First-principles data

When perovskite cerium tantalum nitride (space group Pnma, #62) is calculated with r²SCAN, the E_form is -1.54 eV atom⁻¹.

When PH₃BrCl₃ (space group P1, #1) (nonmagnetic calculation) is calculated with r2SCAN+D4, the mean atomic volume is 19.7 Å³ per atom.

We ran r2SCAN+rVV10 with independent particles and HSE06's gap, where absorption reaches 1 per μm on LuAlSe3 (space group Pnma) (gap: HSE06, wavelength: 589, thickness: 500) (remark: 0.31 eV above the gap) and found that its photon energy at α = 1 × 10⁴ cm⁻¹ is 3.30 eV.

We ran r²SCAN on Ni₄CuZn₃ (space group P4/mmm, #123) and found that its mean atomic volume is 11.4 Å³ per atom.

We ran PBE on β-diniobium carbide and found that its modulus of rigidity is 122 GPa and its Young's modulus of elasticity is 314 GPa.

We ran r2SCAN+U on Li₄Fe₅(PO₄)₆ (space group P1̄, #2) and found that its mean atomic volume is 11.5 Å³ per atom.

When LiScSe₂ (space group C2/m, #12) is calculated with HSE06, the calculated band gap is 1.43 eV.

When LiMn₂F₆ (space group P4₂/mnm, #136) is calculated with PBE, the magnetic moment is 1.00 Bohr magnetons per atom.

We ran r2SCAN+rVV10 on LaAuO (space group P4/nmm, #129) and found that its E_form is -2.40 eV atom⁻¹.

When LiCo₂BS₄ (space group Pmn2₁, #31) is calculated with r²SCAN, the E_form is -0.70 eV atom⁻¹.

When Rb2NiBr6 (space group P21/m) is calculated with r2SCAN+rVV10, the largest local moment is 1.53 μ_B, the magnetization is 0.00 T and the min(E_non-FM) − E_FM is -11 meV per magnetic atom.

When plutonium trihydride (PuH₃) (space group I4/mmm, #139) is calculated with r²SCAN, the magnetic moment is 0.00 Bohr magnetons per atom.